Calculated properties

Calculations on the reaction O-H* + O-Hf(C5H5)(NMe2)2* → (O)2Hf(C5H5)(NMe2)* + HNMe2 (later ligand exchange; following O-H* + HfCp(NMe2)3 → O-Hf(C5H5)(NMe2)2* + HNMe2; the grafted Hf is bonded to two O of the surface) on hydroxylated m-HfO2(-111) with 2.3 terminal and 2.3 bridging OH groups per nm² (1.31 nm² slab cell) with rev-vdW-DF2//r²SCAN+rVV10 (remark: not checked against measurements) yield a reaction energy (to the separated products) of 0.77 eV, a reaction energy (to the adsorbed products, before desorption) of 0.26 eV and a desorption energy of the gaseous product of 0.51 eV. Calculations on a pair of neutral Ti and Zr atoms in vacuum (state: lowest found, energy reference: free atoms) with scalar-relativistic LDA (remark: not checked against measurements) yield an interaction energy (2 Å apart) of -4.598 eV. Calculations on the reaction O-[C3H9Si]* + MoO2Cl2 → O-MoO2Cl* + [C3H9Si]Cl at a full inhibitor layer of hexamethyldisilazane (bound by SiMe3(NHSiMe3) + H* → SiC3H9* + SiC3H11N; 2.8 per nm²), less one molecule per cell, on amorphous SiO2 with 4.1 OH per 100 Å² of surface (lateral cell area: 1.45 nm²) with ωB97M-V//r²SCAN+rVV10 (remark: not checked against measurements; one patch of a glass that a learned potential made; the slab has a lower form) yield a transition-state energy (relative to the separated reactants) of 0.82 eV, an activation barrier (from the adsorbed state) of 1.38 eV, a reaction energy (from the separated reactants to the adsorbed products) of -0.49 eV and a reaction energy (from the separated reactants to the separated products) of 0.24 eV. Calculations on a surface Si atom (bonded to 4 Si, and to Hf of the adsorbate; 1.5 Å below the adsorbate-free surface's top heavy atom) beside the adsorbed product of the step HfCp(NMe2)3 → Hf(C5H5)(NMe2)2* + NMe2* on bare Si(100), with buckled dimers (p(2×2)) (coverage 0.85 per nm²) with r²SCAN+rVV10 (remark: the product may have lower forms) yield a shortest bond length Si-Si of 2.36 Å, a longest bond length Si-Si of 2.39 Å and a bond length Si-Hf (to the adsorbate) of 3.25 Å. Calculations on the gas-phase dissociation HfCl4(thf)⁺ → HfCl4 + THF⁺ (thf: tetrahydrofuran) with ωB97M-V//ωB97X-D3(BJ) (remark: not checked against measurements) yield a dissociation energy at 0 K of 0.57 eV. Calculations on an isolated pair of neutral Tc and Ag atoms (lowest electronic state found, head-on collision, by centre-of-mass energy) with scalar-relativistic CCSD(T) (remark: not checked against measurements; less sure, as one determinant describes the pair poorly) yield a distance of closest approach (at 10 eV) of 1.704 Å, a distance of closest approach (at 30 eV) of 1.445 Å and a distance of closest approach (at 3000 eV) of 0.4949 Å. With RPBE//r²SCAN+rVV10, we obtain for the removal of one surface atom as CuF2(g) on copper (110) surface, bare before adsorption, with 22.3 × 10¹⁴ F atoms/cm² adsorbed (lateral cell area of 0.72 nm²) (remark: not checked against measurements; a rebuilt layer, which a real surface needn't reach; an upper bound) a removal energy (at the easiest site found, with any ligands taken from the surface) of 0.32 eV. Calculations on the monoclinic polymorph of Hf0.5Zr0.5O2 (space group P21/c) (coherent with the (101) plane of the polar phase at +2% biaxial strain, in its own most stable orientation, one SQS supercell (Hf16Zr16O64)) with r²SCAN+rVV10 yield a mean Born effective charge of Hf of 5.21 e, a mean Born effective charge of Zr of 5.29 e and a mean Born effective charge of O of -2.62 e. With r²SCAN+rVV10//rev-vdW-DF2, we obtain for the OH adlayer on the N-terminated ε-TaN(10-11) surface (simulation cell of 1.12 nm² in the surface plane) (remark: not checked against measurements; at best metastable in rev-vdW-DF2) a mean formation energy per adsorbate (11.6 per nm², against H2O(g) and H2(g)) of -1.59 eV and a mean formation energy per adsorbate (12.5 per nm², against H2O(g) and H2(g)) of -1.41 eV. Calculations on a Ga atom (bonded to 5 O; 2.79 Å from the defect) at an O vacancy (charge 0; the missing O was bonded to 1 In, 1 Ga and 2 Zn; nearest metals Ga at 1.7 Å, In at 1.9 Å, Zn at 2.0 Å, Zn at 2.6 Å and Ga at 2.8 Å) in amorphous InGaZnO_x (In/Ga/Zn molar ratio 2/1/3) with r2SCAN (remark: not checked against measurements; a learned potential made the glass; it may ionize in a larger cell; with the core hole its sign may differ) yield an initial-state Ga 1s binding-energy shift (relative to its element's mean in the defect-free film) of -0.16 eV and an initial-state Ga 1s binding-energy shift (relative to the same atom without the defect) of -0.21 eV. Calculations on the reaction SiH2Cl2(g) → SiH2Cl* + Cl* (dissociative adsorption) at the two atoms of one dimer (bare Si and bare Si) on H-precovered Si0.75Ge0.25(001)-(2×1), reaction site excepted, under −1.0% epitaxial strain to match Si (2.36 nm² slab cell) with r²SCAN+rVV10 (remark: not checked against measurements; one random arrangement of the alloy) yield an adsorption energy before reaction (negative if bound) of -0.38 eV and a reaction energy (from the separated reactants to the product) of -2.38 eV. With HSE06-D3(BJ)//r²SCAN+rVV10, we obtain for the ligand transfer F* + HBr → Br* + HF, which hands Br to a top Zr atom (originally bonded to 5 F and 3 O) on surface-fluorinated monoclinic ZrO2(-111) (F coverage: 18.0 atoms/nm²) (lateral cell area of 1.33 nm²) (remark: not checked against measurements; the ligand ends on another atom; the starting site has a lower form; the surface is metastable, as it has a lower form) a reaction energy (from the separated reactants to the separated products) of 0.13 eV. With r²SCAN ΔSCF, we obtain for a Ga atom (with a share of the trapped electrons; neighbours O at 1.83, 1.93 and 2.08 Å; nearest metal In at 2.61 Å; 4.43 Å from the defect) at interstitial H (charge -1; as a hydroxyl; nearest metals Ga at 2.3 Å, In at 2.6 Å, In at 2.7 Å, Ga at 2.7 Å and In at 2.9 Å) in amorphous InGaZnO_x (In/Ga/Zn molar ratio 2/2/1) (remark: not checked against measurements; a learned potential made the glass; the structure isn't a minimum in HSE06; metals trap two of the electrons, and in HSE06 such forms are almost never as stable as charge +1; without the cell's charged background, about 0.2 eV higher per unit of positive charge) a core-level Ga 2p binding-energy shift (relative to its element's mean in the defect-free film) of -0.42 eV. With transition-state theory on optB88-vdW//r²SCAN+rVV10, we obtain for tricarbonyl(trimethylenemethane)ruthenium adsorbed on a full inhibitor layer of butylphosphonic acid (bound by BuPO3H2 + OH* → PC4H10O3* + H2O; 5.4 per nm²) on amorphous Al2O3 with 7.2 OH per nm² (1.11 nm² cell) (remark: not checked against measurements; one patch of a glass that a learned potential made; the reference layer relaxed to a lower form; the slab has a lower form; with estimated vibrations) a log10 of the rate constant of molecular desorption in s⁻¹ (150 °C) of 10.0, a log10 of the rate constant of molecular desorption in s⁻¹ (250 °C) of 11.4 and a log10 of the rate constant of molecular desorption in s⁻¹ (350 °C) of 12.4. With ωB97X-D3(BJ), we obtain for gaseous Sn(OH)(dmap)⁺ (doublet, cation of: (1-dimethylamino-2-propoxo)(hydroxo)tin) a shortest Sn-O distance (center to ligand) of 1.944 Å, a longest Sn-O distance (center to ligand) of 1.954 Å, a Sn-N distance of 2.215 Å, a smallest N-Sn-O angle of 85 degrees, a largest N-Sn-O angle of 97 degrees and a O-Sn-O angle of 112 degrees. With r²SCAN on r²SCAN+rVV10 geometries, we obtain for the reaction Si-H + HCl → Si-Cl + H2 of one molecule with one Si-H bond in hydrogenated a-SiC containing 42 atom % H (Si40C44H60 supercell) (for a single 1.48 Å bond judged typical, the attacked silicon binding hydrogen at 1.48 Å and three carbon atoms at 1.92, 1.93 and 2.03 Å, the leaving hydrogen binding 1 Si) (remark: barely checked against measurements; the glass is a bond-switching model; probably about 0.2 eV too low, to judge by coupled cluster on molecules) a transition-state energy (relative to the free gas and the empty glass) of 2.07 eV and an activation barrier (from the molecule's lowest state beside the bond) of 1.52 eV.